crystal & symmetry & case & method & remark & result \\
\hline
SnZn4SiO8 & I-4 & - & GGA-PBEsol & - & density 5.141 g/cc; mean nearest-neighbor separation 1.839 angstrom; unit-cell edge length a 7.163 angstrom; unit-cell edge length c 6.752 angstrom; average Sn-site bond length (4 nearest neighbors) 1.946 angstrom \\
VCrB7C & Pm & +2.25% biaxial strain in the (001) plane & WC & - & N(E) within ~0.2 eV of EF 0.154 states/eV per atom; elastic strain energy 14.53 meV atom⁻¹; average in-plane stress (σxx + σyy)/2 (tensile > 0) 12.95 GPa \\
LiMg2Zn & Fm-3m & on the lattice of LiMg2Hg & MACE-MPA-0 (machine-learned potential) & - & bulk modulus B 23 GPa \\
SrCaC2O6 & Pmc21 & +1.5% biaxial strain in the (001) plane & r2SCAN+D4 & doubtful & harmonic mean of the directional hole effective masses 3.805 m0 \\